Simulation summary

unsupported (101) slab of rutile TiO2 (space group P42/mnm) containing 7 cation layers, nothing adsorbed on either face
functional: r²SCAN on r²SCAN+rVV10 geometries
remark: not checked against measurements; these methods wrongly put other TiO2 phases below rutile
excess energy over the rutile-type (P42/mnm) bulk crystal: 281.6 meV per cation

gas-phase reaction WO2Cl2 + H2O → WO2Cl(OH) + HCl
functional: CCSD(T)//PBE0-D3(BJ)
remark: not checked against measurements; the barrier from the reactants' complex may be much higher
one-step activation enthalpy at 298 K relative to the separated reactants: 43.4 kJ mol⁻¹

heavily F-doped ZnO (P6₃mc) at a doping level of 8.8×10²⁰ cm⁻³ (2.08% of O replaced), periodically repeated neutral dopants, lattice constants fixed at the undoped r2SCAN values, no SOC
functional: DFT-r2SCAN
remark: not checked against measurements
EF − E_CBM of the pure host at equal electron concentration with a homogeneous compensating background charge: 1.064 eV

hydrogen interstitial (H_i) in amorphous Ga-Zn oxide with Ga:Zn = 1:5, 150-atom model no. 6, EF = E_CBM, chemical potential from ½H2
functional: DFT-r2SCAN
remark: a learned potential made the glass; not checked against measurements
formation energy at the most stable site in charge state -1 (hydride only at charge -1): 0.86 eV

a-HfO2 (6.7 OH/nm²), hexanethiol adsorbed, surface cell area 1.19 nm², p = 10 Pa
functional: transition-state theory on optB88-vdW//r²SCAN+rVV10
remark: not checked against measurements; one patch of a glass that a learned potential made
log10 of the equilibrium fractional coverage of the molecular (non-dissociated) precursor state at 250 °C, ignoring its reactions: -1.7

bare NiSi(010), in the setting Pnma, whose b is the shortest axis, Ga atom (in CH3Ga; bonded to C, and to 2 Ni and 2 Si of the surface) of reacted GaMe3 (split into CH3Ga (on Ni and Si) and 2 × CH3 (on Si)), coverage 0.89 per nm²
functional: PBEsol ΔSCF on r²SCAN+rVV10 geometries
remark: not checked against measurements; the thin slab distorts; the surface is metastable, as it has a lower form; other products may be lower
core-level Ga 2p3/2 binding-energy shift (relative to Ga bonded to 3 C in gaseous GaMe3, after adding the adsorbate-free surface's work function): -2.17 eV

a-MgAl2O4, reaction Mg-O + H2O → Mg-OH + H-O of one molecule with one Mg-O bond, at the bond with the most stable TS found
functional: rev-vdW-DF2 on r²SCAN+rVV10 geometries
remark: barely checked against measurements; a learned potential made the glass; probably about 0.2 eV too low, to judge by coupled cluster on molecules; the search is unsure in glasses with a metal; the molecule may have easier ways to react
Ea (from the molecule's lowest state next to the bond): -0.01 eV

amorphous ternary oxide containing indium and zinc in a mole ratio of 1 to 2, Zn atom (bonded to 4 O; 2.53 Å from the defect) at interstitial H (charge +1; as a hydroxyl; nearest metals Zn at 2.5 Å, Zn at 2.5 Å, In at 2.7 Å, In at 2.9 Å and Zn at 3.1 Å)
functional: DFT-r2SCAN
remark: such values missed their lab check; a learned potential made the glass; includes a lasting rearrangement of the glass
⁶⁷Zn NQCC (C_Q): 25.5 MHz
η (EFG): 0.24